First-principles data

[DFT-r2SCAN] WMoS2Se2 [Pm, #6], (001) plane strained biaxially by +3%: hole effective mass m_h* harmonically averaged over directions = 0.662 m_e
[DFT (LDA)] InGaSe2 [R3m, #160] (remark: doubtful: the gap is so narrow that the bands may be inverted): hole effective mass m_h* harmonically averaged over directions = 0.080 m_e
[DFT-PBEsol] CaVAsO6 [Cm, #8], (001) plane strained biaxially by +0.5% (remark: doubtful): hole effective mass m_h* harmonically averaged over directions = 6.409 m_e
[r2SCAN+rVV10] Cd4SeTe3 [Pmm2], -3% biaxial strain in the (100) plane: hole effective mass m_h* harmonically averaged over directions = 0.223 m_e
[GLLB-SC] CdZn3S2Se2 [P3m1, #156], (0001) plane strained biaxially by -2.4%: hole effective mass m_h* harmonically averaged over directions = 0.422 m_e
[r2SCAN+D3(BJ)] ε-GaTe [P-6m2]: hole effective mass m_h* harmonically averaged over directions = 0.185 m_e [experiment: GaTe (monoclinic, C2/m): hole mass 1.34 m_e]
[DFT-PBE] Tl3AsSe2S [Cm], +1.6% uniaxial strain along [001], other dimensions held: hole effective mass m_h* harmonically averaged over directions = 0.487 m_e, strain energy = 0.517 meV/atom, uniaxial stress (tension positive) = 0.332 GPa
[DFT-PBE] InSc3AlN5 [R3m]: hole effective mass m_h* harmonically averaged over directions = 0.607 m_e
[DFT-r2SCAN] SnGeSi2O8 [Pm, #6], +0.8% strain applied along the [001] axis: hole effective mass m_h* harmonically averaged over directions = 1.418 m_e, strain energy = 0.390 meV/atom, uniaxial stress (tension positive) = 1.972 GPa
[DFT-PBEsol] SiWO5 [Pm, #6] (remark: doubtful): hole effective mass m_h* harmonically averaged over directions = 3.436 m_e
[PBE+D3(BJ)] Li5SbO [F-43m, #216], cell parameters taken from Li5BiO: hole effective mass m_h* harmonically averaged over directions = 0.214 m_e
[DFT (LDA)] HfZrI4Cl4 [P2, #3], cell parameters taken from HfZrBr4Cl4: hole effective mass m_h* harmonically averaged over directions = 0.544 m_e